Relaxed structures from a DFT study of HfCp2N adsorbed on Hf/N-terminated HfN(100)

They can include metastable forms and reference structures, such as a clean host or a free molecule. Learned potentials proposed many of the starting structures, and made any amorphous part.

A slab (C10H10Hf61N61), relaxed in rev-vdW-DF2 with the first 60 atoms held:
142
Lattice="13.205 0 0 -6.2141 11.6514 0 0 0 27.5" pbc="T T F"
N 0.01 0 6
Hf 8.166 0.388 6
N 3.117 0.777 6
Hf 11.273 1.165 6
N 6.224 1.554 6
Hf 1.175 1.942 6
N 9.331 2.33 6
Hf 4.282 2.719 6
N -0.767 3.107 6
Hf 7.389 3.495 6
N 2.34 3.884 6
Hf 10.496 4.272 6
N 5.447 4.661 6
Hf 0.398 5.049 6
N 8.554 5.437 6
Hf 3.505 5.826 6
N -1.544 6.214 6
Hf 6.613 6.603 6
N 1.563 6.991 6
Hf -3.485 7.379 6
N 4.671 7.768 6
Hf -0.378 8.156 6
N 7.778 8.544 6
Hf 2.729 8.933 6
N -2.32 9.321 6
Hf 5.836 9.71 6
N 0.787 10.098 6
Hf -4.262 10.486 6
N 3.894 10.875 6
Hf -1.155 11.263 6
Hf 0.01 0 8.265
N 8.166 0.388 8.265
Hf 3.117 0.777 8.265
N 11.273 1.165 8.265
Hf 6.224 1.554 8.265
N 1.175 1.942 8.265
Hf 9.331 2.33 8.265
N 4.282 2.719 8.265
Hf -0.767 3.107 8.265
N 7.389 3.495 8.265
Hf 2.34 3.884 8.265
N 10.496 4.272 8.265
Hf 5.447 4.661 8.265
N 0.398 5.049 8.265
Hf 8.554 5.437 8.265
N 3.505 5.826 8.265
Hf -1.544 6.214 8.265
N 6.613 6.603 8.265
Hf 1.563 6.991 8.265
N -3.485 7.379 8.265
Hf 4.671 7.768 8.265
N -0.378 8.156 8.265
Hf 7.778 8.544 8.265
N 2.729 8.933 8.265
Hf -2.32 9.321 8.265
N 5.836 9.71 8.265
Hf 0.787 10.098 8.265
N -4.262 10.486 8.265
Hf 3.894 10.875 8.265
N -1.155 11.263 8.265
Hf 11.236 1.169 10.528
Hf 1.175 1.944 10.524
Hf 4.295 2.712 10.535
Hf 7.41 3.463 10.53
Hf 10.482 4.248 10.52
Hf 0.398 5.05 10.521
Hf 3.5 5.825 10.524
Hf 6.615 6.603 10.524
Hf -3.485 7.38 10.521
Hf -0.376 8.161 10.536
Hf 2.731 8.948 10.531
Hf 5.824 9.718 10.536
Hf -4.26 10.481 10.524
Hf -1.143 11.273 10.534
N 0.001 0.005 10.57
Hf 8.175 0.404 10.624
N 3.118 0.776 10.556
N 6.23 1.555 10.553
N 9.333 2.333 10.594
N -0.774 3.103 10.573
N 2.344 3.881 10.566
N 5.456 4.654 10.57
N 8.554 5.429 10.574
N -1.551 6.202 10.576
N 1.563 6.997 10.559
N 4.669 7.769 10.556
N 7.774 8.546 10.566
N -2.315 9.324 10.56
N 0.792 10.106 10.584
N 3.892 10.881 10.555
Hf 0.025 0.004 12.705
Hf 3.101 0.766 12.702
Hf -0.745 3.109 12.713
Hf 2.339 3.884 12.716
Hf 5.443 4.676 12.704
Hf 8.546 5.456 12.713
Hf -1.537 6.225 12.716
Hf 1.566 6.978 12.709
Hf 4.67 7.75 12.702
Hf 7.778 8.544 12.717
Hf -2.333 9.319 12.711
Hf 0.759 10.052 12.743
N 11.31 1.169 12.789
Hf 6.193 1.56 12.768
N 4.269 2.726 12.823
N 7.376 3.528 12.792
N 10.513 4.299 12.797
N 2.73 8.912 12.822
N 5.846 9.703 12.827
Hf 3.914 10.854 12.769
N -1.175 11.253 12.834
N 1.174 1.94 12.859
N 0.397 5.048 12.854
N 3.503 5.822 12.859
N 6.612 6.601 12.859
N -3.486 7.377 12.854
N -0.383 8.148 12.869
N -4.265 10.482 12.859
N 8.146 0.356 13.076
Hf 9.365 2.38 13.088
H 5.196 2.059 14.706
H 4.841 10.286 14.742
N 9.277 2.207 15.042
Hf 8.283 0.613 15.363
C 5.904 1.591 15.41
H 2.616 8.864 15.4
C 4.041 10.61 15.427
H -1.136 11.154 15.606
C 3.001 9.738 15.919
C 5.669 0.31 16.034
H 7.019 3.392 16.143
C 6.676 2.376 16.317
H 11.235 0.74 16.373
C 4.283 11.596 16.431
C 2.597 10.216 17.165
C 6.321 0.315 17.267
C 6.972 1.578 17.434
C 3.368 11.38 17.476
H 1.812 9.785 17.78
H 0.132 11.144 17.976
H 7.57 1.884 18.288
H 9.502 0.326 18.381

A slab (C10H10Hf61N61), relaxed in rev-vdW-DF2 with the first 60 atoms held:
142
Lattice="13.205 0 0 -6.2141 11.6514 0 0 0 27.5" pbc="T T F"
N 0.01 0 6
Hf 8.166 0.388 6
N 3.117 0.777 6
Hf 11.273 1.165 6
N 6.224 1.554 6
Hf 1.175 1.942 6
N 9.331 2.33 6
Hf 4.282 2.719 6
N -0.767 3.107 6
Hf 7.389 3.495 6
N 2.34 3.884 6
Hf 10.496 4.272 6
N 5.447 4.661 6
Hf 0.398 5.049 6
N 8.554 5.437 6
Hf 3.505 5.826 6
N -1.544 6.214 6
Hf 6.613 6.603 6
N 1.563 6.991 6
Hf -3.485 7.379 6
N 4.671 7.768 6
Hf -0.378 8.156 6
N 7.778 8.544 6
Hf 2.729 8.933 6
N -2.32 9.321 6
Hf 5.836 9.71 6
N 0.787 10.098 6
Hf -4.262 10.486 6
N 3.894 10.875 6
Hf -1.155 11.263 6
Hf 0.01 0 8.265
N 8.166 0.388 8.265
Hf 3.117 0.777 8.265
N 11.273 1.165 8.265
Hf 6.224 1.554 8.265
N 1.175 1.942 8.265
Hf 9.331 2.33 8.265
N 4.282 2.719 8.265
Hf -0.767 3.107 8.265
N 7.389 3.495 8.265
Hf 2.34 3.884 8.265
N 10.496 4.272 8.265
Hf 5.447 4.661 8.265
N 0.398 5.049 8.265
Hf 8.554 5.437 8.265
N 3.505 5.826 8.265
Hf -1.544 6.214 8.265
N 6.613 6.603 8.265
Hf 1.563 6.991 8.265
N -3.485 7.379 8.265
Hf 4.671 7.768 8.265
N -0.378 8.156 8.265
Hf 7.778 8.544 8.265
N 2.729 8.933 8.265
Hf -2.32 9.321 8.265
N 5.836 9.71 8.265
Hf 0.787 10.098 8.265
N -4.262 10.486 8.265
Hf 3.894 10.875 8.265
N -1.155 11.263 8.265
Hf 8.186 0.375 10.517
Hf 11.275 1.128 10.523
Hf 1.176 1.914 10.527
Hf 4.269 2.705 10.526
Hf 7.386 3.492 10.521
Hf 10.495 4.276 10.52
Hf 0.397 5.054 10.52
Hf 3.509 5.835 10.529
Hf 6.605 6.608 10.527
Hf -3.484 7.383 10.541
Hf -0.384 8.156 10.528
Hf 2.757 8.951 10.532
Hf -4.269 10.496 10.495
Hf -1.174 11.266 10.529
N 3.113 0.772 10.576
N 6.226 1.543 10.576
N 9.338 2.323 10.573
N -0.767 3.094 10.583
N 2.332 3.879 10.574
N 5.44 4.654 10.552
N 8.551 5.438 10.557
N -1.543 6.214 10.561
N 1.569 7.004 10.569
N 4.677 7.779 10.575
N 7.769 8.55 10.581
N -2.323 9.325 10.573
Hf 5.825 9.719 10.616
N 0.785 10.1 10.579
N 3.895 10.88 10.604
N -6.209 11.647 10.625
Hf 6.211 1.556 12.712
Hf 9.321 2.358 12.707
Hf -0.773 3.121 12.71
Hf 2.343 3.885 12.71
Hf 5.459 4.637 12.697
Hf 8.553 5.423 12.706
Hf -1.551 6.222 12.717
Hf 1.54 6.984 12.707
Hf 7.85 8.503 12.734
Hf -2.329 9.333 12.743
Hf 0.766 10.087 12.713
N -4.255 10.463 12.693
N 8.139 0.403 12.809
Hf 3.099 0.762 12.817
N 11.285 1.206 12.763
N 1.165 1.99 12.77
N 0.395 5.048 12.847
N 3.492 5.808 12.839
N 6.62 6.577 12.82
Hf 4.652 7.706 12.782
N 2.698 8.927 12.798
N -1.144 11.267 12.827
N 4.272 2.712 12.855
N 7.384 3.486 12.863
N 10.5 4.265 12.856
N -3.475 7.364 12.877
N -0.377 8.157 12.868
N 5.843 9.686 12.855
Hf -6.13 11.623 12.904
Hf 3.852 10.931 13.07
H 4.327 6.629 14.944
N 4.263 10.907 15.012
Hf 5.681 9.633 15.1
C 1.436 0.426 15.231
C 2.866 0.327 15.283
H 0.883 1.359 15.352
C -5.363 10.764 15.428
H 3.532 1.155 15.543
C -3.04 10.595 15.523
H 6.975 6.664 15.566
C 4.838 7.384 15.559
C -4.218 9.868 15.627
H -2.033 10.2 15.683
H -4.281 8.801 15.848
C 6.203 7.278 16.025
H 7.037 10.766 16.246
H 3.106 8.544 16.415
C 4.153 8.259 16.475
C 6.35 8.127 17.134
C 5.088 8.733 17.418
H 7.273 8.306 17.683
H 4.885 9.444 18.214

A slab (C10H10Hf61N61), relaxed in rev-vdW-DF2 with the first 60 atoms held:
142
Lattice="13.205 0 0 -6.2141 11.6514 0 0 0 27.5" pbc="T T F"
N 0.01 0 6
Hf 8.166 0.388 6
N 3.117 0.777 6
Hf 11.273 1.165 6
N 6.224 1.554 6
Hf 1.175 1.942 6
N 9.331 2.33 6
Hf 4.282 2.719 6
N -0.767 3.107 6
Hf 7.389 3.495 6
N 2.34 3.884 6
Hf 10.496 4.272 6
N 5.447 4.661 6
Hf 0.398 5.049 6
N 8.554 5.437 6
Hf 3.505 5.826 6
N -1.544 6.214 6
Hf 6.613 6.603 6
N 1.563 6.991 6
Hf -3.485 7.379 6
N 4.671 7.768 6
Hf -0.378 8.156 6
N 7.778 8.544 6
Hf 2.729 8.933 6
N -2.32 9.321 6
Hf 5.836 9.71 6
N 0.787 10.098 6
Hf -4.262 10.486 6
N 3.894 10.875 6
Hf -1.155 11.263 6
Hf 0.01 0 8.265
N 8.166 0.388 8.265
Hf 3.117 0.777 8.265
N 11.273 1.165 8.265
Hf 6.224 1.554 8.265
N 1.175 1.942 8.265
Hf 9.331 2.33 8.265
N 4.282 2.719 8.265
Hf -0.767 3.107 8.265
N 7.389 3.495 8.265
Hf 2.34 3.884 8.265
N 10.496 4.272 8.265
Hf 5.447 4.661 8.265
N 0.398 5.049 8.265
Hf 8.554 5.437 8.265
N 3.505 5.826 8.265
Hf -1.544 6.214 8.265
N 6.613 6.603 8.265
Hf 1.563 6.991 8.265
N -3.485 7.379 8.265
Hf 4.671 7.768 8.265
N -0.378 8.156 8.265
Hf 7.778 8.544 8.265
N 2.729 8.933 8.265
Hf -2.32 9.321 8.265
N 5.836 9.71 8.265
Hf 0.787 10.098 8.265
N -4.262 10.486 8.265
Hf 3.894 10.875 8.265
N -1.155 11.263 8.265
Hf 8.181 0.387 10.541
Hf 11.292 1.138 10.535
Hf 1.161 1.913 10.524
Hf 4.28 2.718 10.52
Hf 7.395 3.511 10.534
Hf 10.488 4.28 10.528
Hf 0.401 5.045 10.522
Hf 3.502 5.827 10.532
Hf 6.627 6.617 10.509
Hf -3.508 7.377 10.507
Hf -0.369 8.154 10.519
Hf 2.733 8.946 10.523
N 0.788 10.102 10.549
Hf -4.305 10.477 10.528
Hf -1.147 11.274 10.52
N 3.109 0.763 10.577
N 6.232 1.566 10.561
N 9.341 2.331 10.582
N -0.77 3.101 10.576
N 2.333 3.867 10.571
N 5.447 4.668 10.563
N 8.55 5.445 10.608
N -1.547 6.22 10.568
N 1.568 6.994 10.552
N 4.676 7.776 10.589
N 7.772 8.553 10.606
N -2.328 9.322 10.578
Hf 5.852 9.715 10.609
N 3.91 10.87 10.575
N -6.203 11.645 10.596
Hf 3.147 0.787 12.712
Hf 6.228 1.552 12.712
Hf 9.325 2.358 12.721
Hf -0.768 3.12 12.715
Hf 2.342 3.894 12.713
Hf 5.443 4.642 12.713
Hf -1.527 6.211 12.707
N 6.537 6.578 12.709
Hf 1.546 6.987 12.702
N -3.405 7.408 12.726
Hf 4.624 7.696 12.746
Hf -2.293 9.333 12.7
Hf 0.775 10.095 12.694
N 11.268 1.188 12.805
N 1.189 1.953 12.808
Hf 8.542 5.477 12.837
N 2.709 8.921 12.808
N -4.213 10.47 12.758
Hf 3.844 10.891 12.777
N 8.161 0.404 12.855
N 4.279 2.713 12.861
N 7.387 3.509 12.865
N 10.499 4.279 12.862
N 0.4 5.04 12.862
N 3.493 5.81 12.868
N -0.376 8.156 12.854
Hf 7.799 8.402 12.937
N 5.828 9.692 12.892
N -1.158 11.268 12.856
Hf 0.063 0.015 13.113
H 2.848 11.182 14.848
H 9.291 6.376 14.985
C 8.242 6.763 14.977
N 7 11.303 15.039
Hf 5.908 9.724 15.175
C 8.078 8.216 15.341
H -4.248 8.878 15.344
H 2.816 8.524 15.441
C 3.591 10.646 15.46
H 7.078 4.998 15.783
C 7.259 6.076 15.798
C 3.426 9.284 15.923
H 10.925 0.711 16.38
C 4.4 11.323 16.43
C 7.17 8.291 16.503
C 6.633 6.96 16.654
C 4.165 9.14 17.103
H 5.887 6.668 17.394
H 7.4 8.909 17.38
C 4.774 10.393 17.414
H 4.274 8.224 17.676
H 5.435 10.59 18.255

A slab (C10H10Hf61N61), relaxed in rev-vdW-DF2 with the first 60 atoms held:
142
Lattice="13.205 0 0 -6.2141 11.6514 0 0 0 27.5" pbc="T T F"
N 0.01 0 6
Hf 8.166 0.388 6
N 3.117 0.777 6
Hf 11.273 1.165 6
N 6.224 1.554 6
Hf 1.175 1.942 6
N 9.331 2.33 6
Hf 4.282 2.719 6
N -0.767 3.107 6
Hf 7.389 3.495 6
N 2.34 3.884 6
Hf 10.496 4.272 6
N 5.447 4.661 6
Hf 0.398 5.049 6
N 8.554 5.437 6
Hf 3.505 5.826 6
N -1.544 6.214 6
Hf 6.613 6.603 6
N 1.563 6.991 6
Hf -3.485 7.379 6
N 4.671 7.768 6
Hf -0.378 8.156 6
N 7.778 8.544 6
Hf 2.729 8.933 6
N -2.32 9.321 6
Hf 5.836 9.71 6
N 0.787 10.098 6
Hf -4.262 10.486 6
N 3.894 10.875 6
Hf -1.155 11.263 6
Hf 0.01 0 8.265
N 8.166 0.388 8.265
Hf 3.117 0.777 8.265
N 11.273 1.165 8.265
Hf 6.224 1.554 8.265
N 1.175 1.942 8.265
Hf 9.331 2.33 8.265
N 4.282 2.719 8.265
Hf -0.767 3.107 8.265
N 7.389 3.495 8.265
Hf 2.34 3.884 8.265
N 10.496 4.272 8.265
Hf 5.447 4.661 8.265
N 0.398 5.049 8.265
Hf 8.554 5.437 8.265
N 3.505 5.826 8.265
Hf -1.544 6.214 8.265
N 6.613 6.603 8.265
Hf 1.563 6.991 8.265
N -3.485 7.379 8.265
Hf 4.671 7.768 8.265
N -0.378 8.156 8.265
Hf 7.778 8.544 8.265
N 2.729 8.933 8.265
Hf -2.32 9.321 8.265
N 5.836 9.71 8.265
Hf 0.787 10.098 8.265
N -4.262 10.486 8.265
Hf 3.894 10.875 8.265
N -1.155 11.263 8.265
Hf 8.151 0.364 10.52
Hf 11.273 1.166 10.521
Hf 1.17 1.942 10.524
Hf 4.285 2.72 10.524
Hf 7.39 3.496 10.521
Hf 10.5 4.277 10.536
Hf 0.401 5.064 10.533
Hf 3.493 5.834 10.535
Hf 6.614 6.598 10.524
Hf -3.473 7.389 10.532
Hf 2.691 8.936 10.53
Hf 5.835 9.712 10.524
Hf -4.25 10.48 10.536
Hf -1.135 11.232 10.529
N 3.126 0.771 10.57
N 6.224 1.546 10.573
N 9.324 2.319 10.576
N -0.767 3.113 10.56
N 2.339 3.885 10.556
N 5.443 4.663 10.566
N 8.56 5.44 10.559
N -1.539 6.222 10.584
N 1.562 6.997 10.553
N 4.661 7.773 10.57
Hf -0.369 8.171 10.624
N 7.779 8.544 10.556
N -2.315 9.323 10.555
N 0.788 10.101 10.594
N 3.886 10.871 10.574
N -6.201 11.649 10.566
Hf 0.009 0.001 12.716
Hf 3.113 0.792 12.704
Hf 6.215 1.573 12.713
Hf 9.338 2.342 12.716
Hf -0.763 3.095 12.711
Hf 2.339 3.865 12.702
Hf 5.448 4.66 12.716
Hf 8.542 5.434 12.709
Hf -1.571 6.168 12.743
Hf 4.686 7.771 12.705
Hf 7.762 8.536 12.702
Hf 3.914 10.876 12.713
N 8.182 0.416 12.797
N 0.399 5.027 12.832
N 3.518 5.818 12.824
Hf 1.583 6.967 12.768
N -3.505 7.37 12.824
N 2.764 8.937 12.792
Hf -2.348 9.33 12.769
N -4.274 10.493 12.826
N -1.169 11.297 12.79
N 11.271 1.164 12.854
N 1.173 1.938 12.859
N 4.281 2.717 12.859
N 7.389 3.494 12.854
N 10.491 4.264 12.869
N 6.61 6.599 12.859
N 5.834 9.708 12.859
N -0.397 8.123 13.076
Hf 0.816 10.151 13.089
H 2.489 6.325 14.709
H -3.29 9.885 14.736
N 0.708 9.989 15.042
C 1.736 6.722 15.41
H -3.498 7.26 15.422
Hf -0.242 8.368 15.363
C -2.625 9.338 15.425
H 0.28 5.009 15.578
C -2.906 8.016 15.932
C 0.711 5.906 16.018
H 2.795 8.545 16.17
C 2.057 7.764 16.33
H -1.508 11.049 16.349
C -1.865 10.025 16.419
C -2.291 7.897 17.178
C 0.398 6.47 17.254
C 1.205 7.637 17.439
C -1.623 9.127 17.473
H -2.303 7.01 17.804
H -0.345 6.098 17.952
H 1.187 8.299 18.302
H -1.055 9.346 18.374

A slab (C10H10Hf61N61), relaxed in rev-vdW-DF2 with the first 60 atoms held:
142
Lattice="13.205 0 0 -6.2141 11.6514 0 0 0 27.5" pbc="T T F"
N 0.01 0 6
Hf 8.166 0.388 6
N 3.117 0.777 6
Hf 11.273 1.165 6
N 6.224 1.554 6
Hf 1.175 1.942 6
N 9.331 2.33 6
Hf 4.282 2.719 6
N -0.767 3.107 6
Hf 7.389 3.495 6
N 2.34 3.884 6
Hf 10.496 4.272 6
N 5.447 4.661 6
Hf 0.398 5.049 6
N 8.554 5.437 6
Hf 3.505 5.826 6
N -1.544 6.214 6
Hf 6.613 6.603 6
N 1.563 6.991 6
Hf -3.485 7.379 6
N 4.671 7.768 6
Hf -0.378 8.156 6
N 7.778 8.544 6
Hf 2.729 8.933 6
N -2.32 9.321 6
Hf 5.836 9.71 6
N 0.787 10.098 6
Hf -4.262 10.486 6
N 3.894 10.875 6
Hf -1.155 11.263 6
Hf 0.01 0 8.265
N 8.166 0.388 8.265
Hf 3.117 0.777 8.265
N 11.273 1.165 8.265
Hf 6.224 1.554 8.265
N 1.175 1.942 8.265
Hf 9.331 2.33 8.265
N 4.282 2.719 8.265
Hf -0.767 3.107 8.265
N 7.389 3.495 8.265
Hf 2.34 3.884 8.265
N 10.496 4.272 8.265
Hf 5.447 4.661 8.265
N 0.398 5.049 8.265
Hf 8.554 5.437 8.265
N 3.505 5.826 8.265
Hf -1.544 6.214 8.265
N 6.613 6.603 8.265
Hf 1.563 6.991 8.265
N -3.485 7.379 8.265
Hf 4.671 7.768 8.265
N -0.378 8.156 8.265
Hf 7.778 8.544 8.265
N 2.729 8.933 8.265
Hf -2.32 9.321 8.265
N 5.836 9.71 8.265
Hf 0.787 10.098 8.265
N -4.262 10.486 8.265
Hf 3.894 10.875 8.265
N -1.155 11.263 8.265
Hf 8.184 0.375 10.517
Hf 11.274 1.137 10.526
Hf 1.169 1.938 10.482
Hf 4.273 2.716 10.527
Hf 7.388 3.493 10.524
Hf 10.509 4.27 10.525
Hf 0.4 5.04 10.528
Hf 3.512 5.835 10.54
Hf 6.614 6.608 10.527
Hf -3.488 7.38 10.544
Hf -0.38 8.153 10.525
Hf 2.749 8.957 10.525
Hf -4.269 10.494 10.521
Hf -1.161 11.268 10.53
N 3.111 0.774 10.603
N 6.227 1.55 10.581
N 9.337 2.325 10.576
N -0.772 3.092 10.608
N 2.339 3.884 10.576
N 5.445 4.658 10.561
N 8.557 5.431 10.553
N -1.539 6.21 10.571
N 1.567 6.996 10.579
N 4.677 7.785 10.578
N 7.775 8.56 10.576
N -2.323 9.326 10.566
Hf 5.826 9.727 10.587
N 0.787 10.098 10.568
N 3.895 10.878 10.598
N -6.207 11.648 10.568
N 1.204 1.982 12.62
N 11.249 1.179 12.723
Hf 6.212 1.551 12.719
Hf 9.326 2.355 12.708
Hf 2.342 3.879 12.744
Hf 5.453 4.654 12.709
Hf 8.556 5.42 12.699
Hf -1.551 6.208 12.724
Hf 1.557 6.987 12.718
Hf 4.66 7.724 12.735
Hf 7.834 8.502 12.746
Hf -2.306 9.325 12.712
Hf 0.763 10.089 12.708
Hf 0.079 0.078 12.846
N 8.14 0.403 12.811
Hf 3.093 0.801 12.803
N 4.289 2.725 12.843
Hf -0.723 3.097 12.817
N 0.4 5.058 12.835
N 6.621 6.591 12.817
N 2.708 8.927 12.787
N -4.248 10.471 12.775
N 7.385 3.486 12.859
N 10.51 4.254 12.868
N 3.507 5.83 12.887
N -3.472 7.367 12.88
N -0.372 8.151 12.857
N 5.87 9.719 12.913
N -1.165 11.266 12.879
Hf 3.834 10.911 13.093
H 8.197 7.475 15.034
N 4.16 10.8 15.049
Hf 5.92 10.08 15.119
C 0.24 0.505 15.196
C 1.717 0.693 15.24
C -0.272 1.909 15.179
H 5.57 6.832 15.304
C 2.019 2.068 15.415
H 11.89 2.125 15.428
C 0.81 2.807 15.38
H -3.808 11.527 15.469
H 3.008 2.477 15.632
H 0.715 3.876 15.583
C 7.464 7.998 15.659
C 6.078 7.65 15.816
H 6.819 11.628 16.156
C 7.785 8.962 16.642
H -4.446 9.427 16.782
C 5.563 8.409 16.903
H 4.544 8.375 17.279
C 6.614 9.232 17.402
H 6.541 9.92 18.242
